First-principles data

GGA-PBE predicts that Sc$_3$AlO$_6$ (space group R3) has an elastic constant C33 of 258.4 GPa, an elastic constant C44 of 89.51 GPa, a Poisson's ratio (Hill average) of 0.291, a longitudinal speed of sound in a polycrystal of 8.781 km/s, a transverse speed of sound in a polycrystal of 4.771 km/s and an elastic Debye temperature of 711.0 K.
GGA-PBE gives tetragonal zirconium dioxide an elastic constant C33 of 208.0 GPa, an elastic constant C44 of 11.52 GPa, a Poisson's ratio (Hill average) of 0.351, a longitudinal speed of sound in a polycrystal of 6.032 km/s, a transverse speed of sound in a polycrystal of 2.890 km/s and an elastic Debye temperature of 427.1 K. When it is measured, the Poisson's ratio is 0.31 (298 K, partially stabilised with 3 mol% Y2O3). When ZrO2 (phase not stated) is measured, the longitudinal speed of sound is 7020 m/s (ceramic, sample density 5.70 g/cm3) and the transverse speed of sound is 3660 m/s (ceramic, sample density 5.70 g/cm3).
PBE+D3(BJ) gives CdI2-type MgBr2 (space group P-3m1) an elastic constant C33 of 21.91 GPa, an elastic constant C44 of 5.06 GPa and a Poisson's ratio (Hill average) of 0.259.
GGA-PBEsol gives ScCu2GaO4 (space group P-3m1) an elastic constant C33 of 440.7 GPa, an elastic constant C44 of 22.87 GPa, a Poisson's ratio (Hill average) of 0.353, a longitudinal speed of sound in a polycrystal of 6.400 km/s, a transverse speed of sound in a polycrystal of 3.052 km/s and an elastic Debye temperature of 449.0 K.
PBEsol+D3 gives MgBe2N2 (space group P-3m1) an elastic constant C33 of 456.5 GPa, an elastic constant C44 of 194.7 GPa, a Poisson's ratio (Hill average) of 0.140, a longitudinal speed of sound in a polycrystal of 12.12 km/s, a transverse speed of sound in a polycrystal of 7.841 km/s and an elastic Debye temperature of 1307 K.
GGA-PBE gives HgZnSSe (space group R3m) an elastic constant C33 of 96.80 GPa and an elastic constant C44 of 18.20 GPa.
GGA-PBEsol predicts that Y$_2$O$_2$Se (yttrium oxyselenide) (space group I4/mmm) has an elastic constant C33 of 155.5 GPa, an elastic constant C44 of 8.01 GPa and a Poisson's ratio (Hill average) of 0.344.
PBE+D3(BJ) predicts that Al4Te2SeS (space group P3m1) (on the lattice of Ga4Te2SeS) has an elastic constant C33 of 41.14 GPa and an elastic constant C44 of 13.24 GPa.
DFT-LDA predicts that Se (space group P3121) has an elastic constant C33 of 119.3 GPa, an elastic constant C44 of 48.92 GPa, a Poisson's ratio (Hill average) of 0.234, a longitudinal speed of sound in a polycrystal of 3.596 km/s, a transverse speed of sound in a polycrystal of 2.118 km/s and an elastic Debye temperature of 246.3 K. In experiments on Se (amorphous), the Poisson's ratio is 0.315 (ultrasonic sound velocity), the longitudinal speed of sound is 1.83 km/s and the transverse speed of sound is 0.96 km/s (290 K). In experiments on Se (hexagonal, P3121), the Debye temperature is 150 K.
GGA-PBEsol predicts that hexagonal lutetia has an elastic constant C33 of 199.5 GPa, an elastic constant C44 of 88.64 GPa, a Poisson's ratio (Hill average) of 0.362, a longitudinal speed of sound in a polycrystal of 4.663 km/s, a transverse speed of sound in a polycrystal of 2.167 km/s and an elastic Debye temperature of 312.4 K. When Lu2O3 (Ia-3) is measured, the Poisson's ratio is 0.3 (ceramic). When Lu2O3 (Mn2O3 type, Ia-3) is measured, the longitudinal speed of sound is 5.073 km/s (polycrystal, 293 K, 96% dense, resonance), the transverse speed of sound is 2.772 km/s (polycrystal, 293 K, 96% dense, resonance) and the Debye temperature is 376.1 K (polycrystal, 293 K, from elastic constants, 96% dense).
DFT-LDA gives TaC (tantalum monocarbide) (space group P$\bar{6}$2m) an elastic constant C33 of 574.0 GPa and an elastic constant C44 of 149.4 GPa.
PBE+D3(BJ) gives V2Mo2O11 (space group R-3m) an elastic constant C33 of 47.19 GPa, an elastic constant C44 of 23.06 GPa and a Poisson's ratio (Hill average) of 0.267.
PBE+D3(BJ) gives 1T-hafnium diselenide (space group P$\bar{3}$m1) an elastic constant C33 of 46.48 GPa and an elastic constant C44 of 14.44 GPa.
GGA-PBE gives SrMg$_2$Bi$_2$ (space group P$\bar{3}$m1) an elastic constant C33 of 57.05 GPa and an elastic constant C44 of 22.90 GPa.
r²SCAN+rVV10 gives GeHfN$_2$ (space group R$\bar{3}$m) an elastic constant C33 of 365.6 GPa, an elastic constant C44 of 78.98 GPa, a Poisson's ratio (Hill average) of 0.249, a longitudinal speed of sound in a polycrystal of 5.909 km/s, a transverse speed of sound in a polycrystal of 3.418 km/s and an elastic Debye temperature of 485.3 K.
GGA-PBEsol gives LaMg$_2$Al$_3$ (space group P6/mmm) (lattice fixed to that of LaPd$_2$Al$_3$) an elastic constant C33 of 226.7 GPa, an elastic constant C44 of 76.72 GPa, a Poisson's ratio (Hill average) of 0.247, a longitudinal speed of sound in a polycrystal of 7.032 km/s, a transverse speed of sound in a polycrystal of 4.075 km/s and an elastic Debye temperature of 511.8 K.